Simulation summary

At the DD-PBE0 on HSE06 geometries level, C on O's site next to Nb on Hf's site in monoclinic HfO2 in P21/c (charge +2, spin 1/2, on the O site with 3 Hf at a mean 2.08 Å, about C1 symmetry, nucleus: O with 1 C at 1.40 Å, 1 Nb at 2.19 Å and 2 Hf at 2.23 to 2.24 Å, 1.4 Å from the atom with the most spin) shows a ¹⁷O hyperfine coupling (A_xx + A_yy + A_zz)/3 of -9.81 MHz, a uniaxial hyperfine constant b of the oxygen-17 nucleus (A∥ = a + 2b) of -12.7 MHz, an electric quadrupole interaction constant eQV_zz/h of O-17 of -6.55 MHz and a spin-up minus spin-down electron count in the atom's Voronoi cell of 0.078 electrons.
According to PBEsol on rescaled r2SCAN geometries, cleavage through a sheet of Ta on Ru sites in the (0001) plane of Ru in P63/mmc (15.79 Ta per nm² or 1 per primitive cell of the plane, neutral cell, cut between atomic planes 2.13 Å apart) (remark: the same calculation in r2SCAN missed its lab check; may be of another magnetic state) has a relaxed ΔW_sep per Ta atom (bulk-to-surface E_seg, negative if embrittling) of -0.01 eV and a relative change in relaxed W_sep vs. the pure crystal of -0.5 %.
At the r2SCAN on r2SCAN+rVV10 geometries level, Mg_Ti at the 180° (100) domain wall in tetragonal BaTiO₃ (under SrTiO₃ epitaxial constraint on a and b, charge state -2, defect at (0.5, 0.5, 0.5) in paraelectric-cell coordinates, wall area per defect 65 Å²) (remark: not checked against measurements; the defect partly reverses its neighbours; uncorrected for its images' field, which can attract the wall) shows a defect–wall interaction energy, with attraction counted as positive of 0.033 eV and an absolute energy difference between the two domains of 0.000 eV.
According to HSE06-D3(BJ)//r2SCAN+rVV10, the reaction GaCl2* → GaCl* + Cl* (decomposition of an adsorbed fragment; the group's Cl moves to a surface Al atom that is three or more bonds from its site, and its Ga atom bonds to a surface N atom that is two bonds from its site) at two bonded surface atoms (Al-H and N-GaCl2) on otherwise clean AlN(101̄0) (1.23 nm² surface cell) (remark: not checked against measurements; the initial surface has a lower form; the surface rearranged as it relaxed) has a reaction energy of -0.54 eV.
At the DFT-r2SCAN level, O interstitial near the amorphous HfO₂/amorphous InGaZnO₄ interface (4.5 Å inside a-InGaZnO₄ from interface 2, coordinated by 2 O (q = +2) or by 1 In and 2 Zn (q = -2)) (remark: one site in one model; a metastable level in HSE06; the glass itself may hold the carrier; its depth differs with its charge; the same calculation in HSE06 missed its lab check) shows a Fermi level above the amorphous InGaZnO₄ VBM at which charge states 0 and -1 have equal formation energy of 0.81 eV.
According to RPBE ΔSCF on r2SCAN+rVV10 geometries, an N atom (bonded to 2 C and Hf, and to W of the surface) of intact adsorbed HfCp(NMe2)3 on bare (110)-oriented tungsten surface (areal coverage of 0.88 per square nanometer) (remark: not checked against measurements; partly dissociated, with a bond stretched by over 18%) has a core-level N 1s binding-energy shift (relative to N bonded to 2 C and Hf in gaseous HfCp(NMe2)3, a mean over 3 such atoms, after adding the adsorbate-free surface's work function) of 0.38 eV.
According to rev-vdW-DF2, H₂* + Cl* → HCl* + H* on Ni/Si-terminated NiSi(111) with a Cl precoverage of 6.9 per nm² (1.16 nm² surface supercell) has a H–H distance at the transition state (breaking bond) of 1.01 angstrom, a d(H–Cl) at the transition state for the incipient bond of 1.55 angstrom, an imaginary frequency of the transition state (magnitude, rigid slab) of 459 cm^-1, a net adsorbate charge at the transition state from Bader analysis of -0.53 e and a zero-point energy contribution to the forward activation barrier of 0.01 eV.
According to LC-ωPBE-D3(BJ)/SMD//B3LYP-D4 with no outer waters, the aqueous conversion of [Ca(HSO4)(H2O)7]⁺ (square antiprismatic, singlet, ligand bound by 1 sulfuryl O, protonated at sulfuryl O) to [Ca(HSO4)(H2O)6]⁺ (dodecahedral, singlet, ligand bound by 2 sulfuryl O, protonated at sulfuryl O) (balanced by liquid water; ligand, in any protonation state: sulfate) (remark: not checked against measurements) has a standard Gibbs energy change (ΔG°, 25 °C) of -1.5 kJ mol⁻¹.
At the DFT-r2SCAN level, scandium nitride (ScN) in Fm3̄m (pure shear stress on the (001) plane in the [110] direction) shows a min. phonon freq. (14% shear strain, small-supercell q-points, excl. Γ acoustic modes, imaginary if < 0) of 4.99 THz and a min. phonon freq. (17.5% shear strain, small-supercell q-points, excl. Γ acoustic modes, imaginary if < 0) of 3.00 THz.
According to HSE06 on r2SCAN geometries, a Zn atom (bonded to 5 O; 3.20 Å from the defect) at interstitial H (charge -1; as H on metal; nearest metals Zn at 1.7 Å, Zn at 1.8 Å, In at 2.9 Å, Zn at 3.0 Å and Zn at 3.2 Å) in a-InZnO (In:Zn = 1:2) (remark: such values missed their lab check; a learned potential made the glass; usually not the lowest form at this charge) has a nuclear quadrupole coupling constant C_Q of ⁶⁷Zn of 19.3 MHz.
At the DFT-r2SCAN level, C on P's site next to P on In's site in zinc-blende InP in F-43m (charge +1, C3v symmetry, local vibrational mode: the highest of 8 found about its light atoms, mainly a stretch of P-C) (remark: further local modes may be missing) shows a ¹²C→¹³C isotope shift of the harmonic frequency for the defect's C atom of -20.6 cm^-1.
According to r2SCAN+rVV10, the reaction O-H* + ZnEt2 → O-ZnEt* + C2H6 (first ligand exchange) on OH/H₂O-terminated GaN(0001) in a 3:1 ratio over all outermost Ga atoms (surface cell area 1.05 nm²) (remark: the polar slab has an unscreened field) has a ZPE(adsorbed state before reaction) − ZPE(separated reactants) of 0.01 eV.
At the rev-vdW-DF2//r2SCAN+rVV10 level, the removal of one surface atom as H2O(g) on initially bare tetragonal SrTiO3(001), TiO2-ended, after adsorbing 14.9 HF per nm² (1.21 nm² cell) (remark: not checked against measurements; a rebuilt layer, which a real surface needn't reach; an upper bound) shows an energy of removal at the most favourable site found, using surface ligands where any are needed of 0.93 eV.
According to DFT-HSE06, a P–Mg defect pair (P_{Si}–Mg_{Si}) in beta-silicon nitride (charge +1, spin 1, about C1 symmetry, nucleus: N with 2 Si at 1.72 to 1.74 Å and 1 Mg at 1.98 Å, 3.17 Å from the atom with the most spin) has a p-projected spin magnetization within the atom's PAW sphere of 0.460 electrons.
At the rev-vdW-DF2//r2SCAN+rVV10 level, the etch step *OH + *OH → *O + H2O(g) (H2O forming from OH and a neighbouring OH; once the site has reacted with 2 HCl) on bare (010) surface of β-Ga₂O₃ (1.37 nm² supercell) (remark: not checked against measurements; a higher saddle may lie on the way; the initial surface may have a lower form; the saddle covers only a later part of the step; the surface is metastable, as it has a lower form) shows a reaction barrier of 1.37 eV.
According to DFT-r2SCAN, a Ga atom (bonded to 4 O and 1 H; to 5 O without the defect; 1.88 Å from the defect) at an O vacancy holding one H (charge +1; as H on metal; the missing O was bonded to 4 Ga; nearest metals Ga at 1.9 Å, Ga at 2.1 Å, Ga at 2.5 Å, Ga at 2.7 Å and Ga at 3.0 Å) in a-InGaO (In:Ga = 1:5) (remark: not checked against measurements; a learned potential made the glass; the structure isn't a minimum in HSE06; includes a lasting rearrangement of the glass; without the cell's charged background, about 0.2 eV higher per unit of positive charge; with the core hole its sign may differ) has an initial-state ΔBE(Ga 1s) vs. the Ga mean in the defect-free film of 0.18 eV and a Ga 1s BE shift (initial state only, same atom, defective minus pristine) of 0.12 eV.